DFT results

[HSE06] tetragonal Sc2HgAl (P4/mmm): theoretical band gap = 0.00 eV
[PBEsol] Sr3Al2As4 (C2/c), +0.75% biaxial strain in the (100) plane: lowest optical phonon at the zone centre (negative if imaginary) = 52.80 cm⁻¹
[GFN1-xTB (tight binding)] wurtzite BP (P63mc), -3.6% uniaxial strain along [0001]: energy relative to the unstrained cell = 21.36 meV/atom, uniaxial stress, positive in tension = -16.33 GPa
[PBEsol] A15 Mo3Pt (Pm-3n): density of states within about 0.2 eV of the Fermi level = 1.023 states/eV per atom
[PBEsol] rhombohedral SrAl2SnO6 (R-3): hole mass (harmonic mean over directions) = 1.915 m_e, shear modulus (Hill average) = 61.56 GPa, Young's modulus (Hill average) = 156.7 GPa, elastic constant C11 = 284.7 GPa, elastic constant C12 = 84.70 GPa, elastic constant C13 = 39.74 GPa
[r2SCAN] rhombohedral BaMg2As2O8 (R-3): mean electron mass = 0.45 m_e
[SevenNet-l3i5 (machine-learned potential)] tetragonal WPt2Ni (I4/mmm): volume = 14.6 Å³/atom
[r2SCAN+rVV10] rhombohedral Hg2Zn3STe4 (R3m), at the lattice parameters of Cd2Zn3STe4 (remark: doubtful: the gap is so narrow that the bands may be crossed or inverted): theoretical smallest direct gap = 0.018 eV
[r2SCAN+SOC] monoclinic SnSi4Ge2C (Pm), (001) in-plane biaxial strain of +2%: volume = 20.1 Å³/atom
[r2SCAN] orthorhombic Y3TaN4 (Cmmm): volume = 13.2 Å³/atom
[PBEsol] hexagonal MgAl2B6 (P6/mmm): density of states within about 0.2 eV of the Fermi level = 0.093 states/eV per atom
[PET-OMat-S (machine-learned potential)] orthorhombic GaAl3N3P (Amm2): elastic Debye temperature = 655.4 K
[LDA] rhombohedral Ba2AgAs (R-3m): volume = 35.9 Å³/atom
[r2SCAN+D3(BJ)] trigonal Ga2B4As3Sb3 (P3m1), (0001) in-plane biaxial strain of +1%: theoretical band gap = 0.31 eV
[r2SCAN] tetragonal GaAl4P5 (I-4): lowest optical phonon at the zone centre (negative if imaginary) = 142.7 cm⁻¹, mean electronic relative permittivity = 7.702, long-wavelength refractive index (mean over directions) = 2.775, birefringence (extraordinary less ordinary index) = -0.001
[HSE06] tetragonal BaSrLa4Zn2O10 (I422): theoretical smallest direct gap = 4.986 eV